Computed values

* diamond cubic Si (space group Fd-3m), interstitial Ta, charge +1, spin 1, about C3v symmetry, nucleus: Si with 4 Si at 2.35 to 2.44 Å and 1 Ta at 2.75 Å, 2.75 Å from the atom with the most spin, mean of 3 alike: HSE06 (remark: the ground state is unsure; sensitive to the k-mesh; the isotropic part lacks core polarization) isotropic ²⁹Si hyperfine parameter A_iso -4.57 MHz, axial spin-dipolar term b of the ²⁹Si A-tensor (A∥ = a_iso + 2b) -7.39 MHz